Computed values

| crystal | space group | case | theory | remark | result | observed |
|---|---|---|---|---|---|---|
| CsCl-type VRu | - | lutetium on the vanadium site, 12.5% Lu-doped | DFT (PBEsol) | - | length of lattice vector a 3.015 angstrom; ⟨d_NN⟩ (dopant site, 8-fold coordination) 2.711 angstrom; lattice volume change on a per-atom basis 4.503 % | - |
| SrCaRu2Ge2 | P4mm, No. 99 | neutral calcium-on-strontium antisite, relative to the pure elements, supercell of 24 atoms | optB88-vdW | doubtful: it includes the strain energy of another functional's geometry | ΔE_f -0.08 eV | - |
| MgCdAgInS4 | Cm, No. 8 | - | hybrid DFT (HSE06) | - | average volume per atom 24.4 Å^3/atom | - |
| BaNi4O8 | R-3m, No. 166 | tungsten on the nickel site (site 1 of 2), 6.25% W-doped | DFT (r2SCAN) | - | length of lattice vector a 5.703 angstrom; unit-cell edge length c 18.86 angstrom; ⟨d_NN⟩ (dopant site, 6-fold coordination) 1.923 angstrom; lattice volume change on a per-atom basis 0.281 % | - |
| zinc silicate | I-42d, No. 122 | chromium on the silicon site, substitution level 1/4 | hybrid DFT (HSE06) | - | calculated largest energy gap near the Fermi level 3.413 eV; calculated HOMO-LUMO gap 3.413 eV; total spin magnetic moment of the cell 2 μ_B; largest local spin magnetic moment μ_spin 1.646 μ_B | undoped Zn2SiO4 (willemite, R-3): band gap 5.4 eV |
| Hf5Te4(101) slab | I4/m, No. 87 | 10.5 Å thick | DFT (PBEsol) | - | vacuum work function 3.71 eV | - |
| B2NP(100) slab | P-4m2, No. 115 | 13.0 Å thick | DFT-LDA | doubtful: it includes the strain energy of another functional's geometry | surface energy per unit area 1.44 J m⁻² | - |
| Cd3Hg3S5Te | P3m1, No. 156 | neutral mercury vacancy defect (site 3 of 3), relative to the pure elements, supercell of 36 atoms | DFT (r2SCAN) | - | ΔE_f 2.37 eV | - |
| TiNb2Si6(001) slab | C222, No. 21 | 13.1 Å thick | r2SCAN+SOC | - | surface energy per unit area 2.36 J m⁻² | - |
| YTaN2O | Pmc21 | (110) surface, 12.5 Å film | DFT (r2SCAN) | - | electron affinity χ 3.25 eV | - |
| Sr2Mg5In3 | P-4m2 | - | r2SCAN+rVV10 | doubtful | N(E) within ~0.4 eV of E_F 0.472 states/eV per atom | - |
| BeZnGe2As4 | I-4 | (100) surface, 8.3 Å film | hybrid DFT (HSE06) | - | electron affinity χ 4.37 eV | - |
| KCaAs | P4/nmm | - | DFT (PBEsol) | - | static ε_r 15.1 | - |
| BaMgAsF | P4/nmm | (100) surface, 13.1 Å film | TASK | - | ionization potential 3.65 eV | - |
| IrSF | R3m, No. 160 | iodine on the sulfur site, substitution level 1/16 | DFT (PBEsol) | - | total spin magnetic moment of the cell 0.942 μ_B; largest local spin magnetic moment μ_spin 0.207 μ_B | - |
| Ba2CdSb2 | Cmc21, No. 36 | - | r2SCAN+SOC | - | harmonic mean of the directional hole effective masses 0.241 mₑ | - |